Computed values

Task: estimate the DFT-r2SCAN result for an In atom (bonded to 5 O at 2.05 to 2.33 Å) in amorphous InGaZnO4 of low density (5.24 g/cm³) (defect-free, quenched sample 3) (remark: such values missed their lab check, which had only other elements; a learned potential made the glass; the sign means little, as η is near 1).
Answer: indium-115 quadrupolar coupling C_Q 195 MHz and η (EFG) 0.95

Q: What does r²SCAN ΔSCF on r²SCAN+rVV10 geometries give for a surface Ru atom (bonded to 9 Ru, and to C of the adsorbate; level with the adsorbate-free surface's top heavy atom; one of 2 alike) beside intact adsorbed hexafluorobutadiene on pristine Ru(0001) (at a coverage of 0.99/nm²) (remark: its lab check passed, but had no case like this)?
A: The binding energy E_b of the ruthenium 3d5/2 level with respect to the Fermi energy after calibration to one experimental line is 279.64 eV, the Ru 3d5/2 core-level shift with respect to the substrate line is -0.35 eV, the initial-state contribution to the Ru 3d5/2 core-level shift relative to the substrate peak is -0.34 eV and the relaxation contribution to the Ru 3d5/2 chemical shift with respect to the substrate peak is -0.01 eV.

Task: estimate the DFT-HSE06 result for N on O's site next to P on Si's site in alpha-quartz SiO2 (P3221) (charge +1, spin 1/2, about C1 symmetry, nucleus: O with 1 P at 1.53 Å and 1 Si at 1.68 Å, 2.67 Å from the atom with the most spin).
Answer: isotropic ¹⁷O hyperfine constant A_iso 1.61 MHz, axial component of the ¹⁷O hyperfine tensor, (A∥ − A_iso)/2 -1.10 MHz, e²qQ/h for ¹⁷O -7.45 MHz, quadrupole asymmetry parameter 0.17, spin-up minus spin-down electron count in the atom's Voronoi cell 0.002 electrons and PAW-sphere p spin population of the atom 0.003 electrons

Task: estimate the HSE06-D3(BJ)//r²SCAN+rVV10 result for the reaction Ga* + 3 F* + 3 HCl(g) → GaCl3(g) + 3 HF(g) at the added Ga atom (originally bonded to 6 F) on GaF₃(011̄2) with one added GaF₃ unit (2.01 nm^2 surface supercell) (remark: r2SCAN+rVV10 missed its lab check on which materials etch).
Answer: overall reaction energy per removed atom 1.14 eV

Task: estimate the HSE06-D3//r²SCAN+rVV10 result for acetic acid adsorbed on Ge(100)-(2×1), with one H on each dimer atom (0.78 intact molecules per nm²) (remark: not checked against measurements).
Answer: adsorption energy (negative if bound) -0.39 eV

Task: estimate the ωB97M-V//r²SCAN+rVV10 with a CCSD(T) cluster correction result for the reaction GeH4(g) + H* → GeH3* + H2(g) (exchange with a surface group; the molecule's Ge atom gives one of its own H atoms to the leaving group, and takes the surface's) at a surface Si atom on hydrogen-passivated silicon (001) surface with 2×1 periodicity (periodic surface cell, 2.36 nm²) (remark: not checked against measurements).
Answer: ΔE_ads before reaction (negative if bound) -0.26 eV, reaction energy ΔE, separated reactants → separated products -0.29 eV, product-complex energy relative to the separated reactants (products adsorbed, not yet desorbed) -0.33 eV and desorption energy of the volatile product 0.04 eV

Q: What does DFT (LDA) give for w-ZnO:Mg with Mg at 33.3% of cation sites ((0001)-oriented film at +2% biaxial strain, single Zn₃₂Mg₁₆O₄₈ special quasirandom structure) (remark: not checked against measurements)?
A: The longitudinal wave velocity along the c axis at constant electric displacement is 6.39 km s⁻¹.

Task: estimate the r²SCAN+rVV10 result for a single Mn adatom at a close-packed step of Cu(100) (remark: this method missed its lab check on barriers).
Answer: diffusion barrier for hops on the terrace above the step 0.430 eV, activation energy for adatom hopping along the foot of the step 0.288 eV, interlayer hopping barrier E_a, upper step edge → lower terrace 0.705 eV, saddle-point energy for hopping down the step relative to the terrace-diffusion saddle point 0.400 eV, E_ex for descent of the step (from the upper edge) 0.565 eV and ΔE_ES for the exchange mechanism, E_TS(descent) − E_TS(terrace) 0.259 eV

Task: estimate the transition-state theory on r²SCAN+rVV10 (no better than guessing on published processes) result for the initial uptake of bis(ethylcyclopentadienyl)ruthenium after the inhibitor (dimethylamino)trimethylsilane (100 Pa; a layer with a one-molecule gap in each cell wherever it stays, which leaves SiOCH with none) on bare Cu(111) vs. methylated a-SiO₂ as a SiOCH model (2.8 nm⁻² Si-CH₃, 1.4 nm⁻² OH) (p_precursor = 10 Pa) (remark: this method missed its lab check on sticking probabilities; first steps on ideal surfaces, not a film's selectivity; one patch of a glass that a learned potential made; the slab may have a lower form; this approach missed its lab check on selectivity; uptake on Cu(111) may be too high; uptake on SiOCH may be too high).
Answer: log10 of the relative uptake rate on Cu(111) versus SiOCH at 250 °C 15.8 and log10 of the relative uptake rate on Cu(111) versus SiOCH at 350 °C 12.6

Task: estimate the LAK on r²SCAN geometries result for a Zn atom (bonded to 4 O; 3.66 Å from the defect) at interstitial H (charge +1; as a hydroxyl; nearest metals Zn at 2.4 Å, Zn at 2.5 Å, Zn at 2.7 Å, Ga at 2.9 Å and In at 2.9 Å) in amorphous phase of In-Ga-Zn-O with 1:3:6 cation stoichiometry (remark: such values missed their lab check; a learned potential made the glass).
Answer: ⁶⁷Zn NMR quadrupolar coupling parameter C_Q 38.8 MHz

Q: What does r²SCAN with HSE06 band edges give for Zn at an interstitial site in ordered Hf₀.₅Zr₀.₅O₂ (P2₁) (atomically ordered alloy) (remark: a lower state may be missing; such peaks were too low in GaN)?
A: The peak emission energy E_em for hole capture at charge 0 (if radiative) is 2.78 eV.

Q: What does detailed balance with unit sticking on RPBE//rev-vdW-DF2 give for SiH3Br adsorbed on Mo(111) (remark: the same calculation in rev-vdW-DF2 missed its lab check on binding energies)?
A: The log10(k_des/s⁻¹) at 200 °C is 2.4, the log10(k_des/s⁻¹) at 300 °C is 4.8 and the log10(k_des/s⁻¹) at 400 °C is 6.4.